* Hf3TiO8 (P-4m2): DFT-PBE atomic volume 11.0 Å³ per atom